First-principles data

4H-silicon carbide, iridium on the silicon site, ground-state configuration in each charge state
functional: DD-r2SCAN
remark: not checked against measurements
min eig(Pij), elastic dipole tensor, q = +1, EF − E_VBM = 0 (positive for expansion): 5.2 eV
middle of the three eigenvalues of the elastic dipole P, charge state q = +1, Fermi level pinned at the VBM, P > 0 for expansion: 9.7 eV
maximum eigenvalue of the elastic dipole tensor Pij for q = +1 and EF = E_VBM (positive = expansive): 9.7 eV